| Compound | Symmetry | System | Method | Remark | Result |
|---|---|---|---|---|---|
| cubic SrHfO$_{3}$ | - | - | LAK | doubtful | orientationally averaged effective hole mass (harmonic average) 1.280 m0 |
| WMo$_{3}$Se$_{2}$Te$_{6}$ | P3m1 | uniaxially strained by -1.5% along [1$\bar{1}$00] | rev-vdW-DF2 | - | orientationally averaged effective hole mass (harmonic average) 2.282 m0; E(ε) − E(0) 2.352 meV/atom; uniaxial stress (tension positive) -2.049 GPa |
| MgZnCl4 | C2/m | +2.4% biaxial strain in the (100) plane | DFT-LDA | doubtful | orientationally averaged effective hole mass (harmonic average) 1.127 m0 |
| Sc$_{7}$InN$_{8}$ | P2/m | at 12 gigapascals | GGA-PBE | - | orientationally averaged effective hole mass (harmonic average) 0.423 m0 |
| Sc$_{2}$Ge$_{2}$S$_{5}$ | P$\bar{3}$m1 | - | revPBE | - | orientationally averaged effective hole mass (harmonic average) 0.506 m0 |
| CsRbPb$_{2}$I$_{6}$ | P4/mmm | - | GGA-PBE | - | orientationally averaged effective hole mass (harmonic average) 0.111 m0 |
| AlB$_{2}$N$_{3}$ | Cm | - | DFT-LDA | - | orientationally averaged effective hole mass (harmonic average) 1.035 m0 |
| BaMgS$_{2}$ | R$\bar{3}$m | - | GGA-PBEsol | - | orientationally averaged effective hole mass (harmonic average) 0.428 m0; Voigt–Reuss–Hill shear modulus 26.42 GPa; Hill Young's modulus E$_{H}$ 68.72 GPa; elastic stiffness coefficient c$_{11}$ 82.90 GPa; elastic stiffness coefficient c$_{12}$ 44.23 GPa |